Calculated properties

LiScSi2O6 pyroxene (C2/c) / DD-r2SCANH / DD-r2SCANH minimum direct gap minus fundamental gap 0.14 eV
orthorhombic Ba2GeO4 (Pna2_1) / DD-r2SCANH with spin-orbit coupling / DD-r2SCANH minimum direct gap minus fundamental gap 0.00 eV
xenotime-type LuAsO4 / DD-r2SCANH with spin-orbit coupling / DD-r2SCANH minimum direct gap minus fundamental gap 0.00 eV
cubic Zn4Te3Se (P-43m) / DD-r2SCANH with spin-orbit coupling / DD-r2SCANH minimum direct gap minus fundamental gap 0.00 eV
Mg2InSbN4 (Pmn21) / DD-r2SCANH with spin-orbit coupling / DD-r2SCANH minimum direct gap minus fundamental gap 0.00 eV
Bi2TeO6 (Cmce) / DD-r2SCANH with spin-orbit coupling / DD-r2SCANH minimum direct gap minus fundamental gap 0.02 eV
Hg3(AsO4)(BO3) (Pna21) / DD-r2SCANH with spin-orbit coupling / DD-r2SCANH minimum direct gap minus fundamental gap 0.11 eV
Cs4Ca3F10 (I4/mmm) / DD-r2SCANH with spin-orbit coupling / DD-r2SCANH minimum direct gap minus fundamental gap 0.06 eV
monoclinic LiSrGaN2 (C2/m) / DD-r2SCANH with spin-orbit coupling / DD-r2SCANH minimum direct gap minus fundamental gap 0.00 eV
monoclinic BiAl(BO3)2 (C2) / DD-r2SCANH with spin-orbit coupling / DD-r2SCANH minimum direct gap minus fundamental gap 0.22 eV
X2-Lu2SiO5 (C2/c) / DD-r2SCANH with spin-orbit coupling / DD-r2SCANH minimum direct gap minus fundamental gap 0.00 eV
monoclinic Ag2ZnSiO4 (Pc) / DD-r2SCANH with spin-orbit coupling / DD-r2SCANH minimum direct gap minus fundamental gap 0.12 eV
monoclinic HfSe2S (P2_1/m) / DD-r2SCANH with spin-orbit coupling / DD-r2SCANH minimum direct gap minus fundamental gap 0.18 eV
monoclinic Ag4CdGe2S7 (Cc) / DD-r2SCANH with spin-orbit coupling / DD-r2SCANH minimum direct gap minus fundamental gap 0.06 eV
orthorhombic K2GeAs2 (Ibam) / DD-r2SCANH with spin-orbit coupling / DD-r2SCANH minimum direct gap minus fundamental gap 0.10 eV
petedunnite (CaZnSi2O6) (C2/c) / DD-r2SCANH with spin-orbit coupling / DD-r2SCANH minimum direct gap minus fundamental gap 0.21 eV